| crystal | space group | case | functional | remark | result |
|---|---|---|---|---|---|
| KH2N | P21212, no. 18 | - | ωB97X | - | computed widest gap in the density of states around E_F 8.489 eV; computed E_gap (HOMO-LUMO) 8.489 eV |
| CaSn2Sb | P4/mmm, no. 123 | neutral Sn self-interstitial, supercell of 32 atoms | PBEsol | - | near-Fermi-level density of states (DOS, window half-width ≈ 0.4 eV) 0.456 states/eV per atom |
| YFeGe(100) surface | I4/mmm, no. 139 | slab thickness = 8.0 Å | LDA | - | computed bandgap energy 0.00 eV |
| SrSn4 | C2/c, no. 15 | Pb-on-Sn substitution (11-fold site), substitution level 1/24 | LDA | doubtful: it includes the strain energy of another functional's geometry | energy of substitution 0.12 eV |
| dhcp Al | P63/mmc | neutral Al vacancy (site 2 of 2), 36-atom cell, from the pure elements | r²SCAN+D3(BJ) | doubtful: it includes the strain energy of another functional's geometry | defect formation energy 0.99 eV |
| In3AlN3P | P3m1, no. 156 | Sn-on-In substitution (next to 4 N), substitution level 1/12 | r2SCAN | - | a 3.571 Å; lattice parameter c 11.90 Å; ⟨d⟩ from the doped site to its 4 NNs 2.109 Å; relative change in mean atomic volume 0.243 % |
| Y2Pd5PtSi | Cm | - | r2SCAN | - | cell volume per atom 17.5 Å^3/atom |
| NbAlC | P4/nmm, no. 129 | neutral missing C atom, supercell of 48 atoms | r2SCAN | - | near-Fermi-level density of states (DOS, window half-width ≈ 0.4 eV) 0.437 states/eV per atom |
| Co2PdNi2 | R3m, no. 160 | Li-on-Pd substitution, 14.3% Li doping | PBEsol | - | near-Fermi-level density of states (DOS, window half-width ≈ 0.4 eV) 1.175 states/eV per atom; spin polarisation in the vicinity of the Fermi level -66.08 %; total magnetic moment per cell 34.76 μ_B; highest spin magnetic moment among all atomic sites 1.792 μ_B |
| MnFe3Te4 | P-43m, no. 215 | - | PBEsol | not the ground state | net spin moment 0.77 Bohr magnetons per atom |
| PdPtCuAl | Fmmm, no. 69 | - | HSE06 | - | computed bandgap energy 0.00 eV |
| FrSnAs | P63mc | (10-10) surface, 3.7 Å film | HISS+SOC | - | CBM depth below vacuum 2.88 eV |
| BaIrRhB2(100) surface | I-4m2, no. 119 | slab thickness = 5.8 Å | r2SCAN | - | near-Fermi-level density of states (DOS, window half-width ≈ 0.2 eV) 0.437 states/eV per atom |
| ordered Mg0.5Cd0.25Hg0.25Se | I-42m, no. 121 | Bi-on-Hg substitution, substitution level 1/4 | r2SCAN | - | energy of substitution 1.58 eV |
| ordered Hf0.5Zr0.25Ti0.25Si2 | C222, no. 21 | Al-on-Si substitution (next to 2 Hf, 5 Si, 2 Ti and 1 Zr), 12.5% Al doping | LDA | - | near-Fermi-level density of states (DOS, window half-width ≈ 0.4 eV) 0.442 states/eV per atom |
| ZrTa5Nb4 | P4/mmm, no. 123 | - | vdW-DF3-opt1 | - | near-Fermi-level density of states (DOS, window half-width ≈ 0.2 eV) 1.460 states/eV per atom |
| manganese aluminum | - | (100)-oriented film, thickness: approx. 8 Å, indexing: ordered cell, substitution: Sn for outermost Al | HSE06 | - | net spin moment 1.77 Bohr magnetons per atom |
| Sc3ZnN2 | P63/mmc, no. 194 | - | r2SCAN | - | a 3.193 Å; lattice parameter c 19.44 Å |
| SnPtO4(100) surface | Cmmm, no. 65 | slab thickness = 6.5 Å | rSCAN | - | computed smallest direct gap 0.555 eV |
| La2Pd4AgSb3 | P-4m2, no. 115 | neutral missing Sb atom (5-fold site), supercell of 30 atoms | MGGAC | - | near-Fermi-level density of states (DOS, window half-width ≈ 0.4 eV) 0.449 states/eV per atom |
| BaPtSi3 | I4mm | (100) surface, 11.0 Å film | r2SCAN | - | near-Fermi-level density of states (DOS, window half-width ≈ 0.2 eV) 0.410 states/eV per atom |
| Ca5Cu2Cd | I4/mcm | neutral Cd vacancy, 32-atom cell | r2SCAN | - | avg. 1NN radial relaxation around the defect (+ outward, − inward) 0.027 Å; maximum host-atom displacement 0.140 Å |
| zinc sulfide | P3m1, no. 156 | Sc-on-Zn substitution (site 1 of 8), substitution level 1/24 | r²SCAN+D3(BJ)-ATM | doubtful: the moment doesn't fit the electron count, so bands are partly filled on this k-mesh | total magnetic moment per cell 0.875 μ_B; highest spin magnetic moment among all atomic sites 0.491 μ_B |
| Ag5Al3 | Cm | neutral H interstitial, 32-atom cell, Ag-rich | SG4 | doubtful: it includes the strain energy of another functional's geometry | defect formation energy 0.73 eV |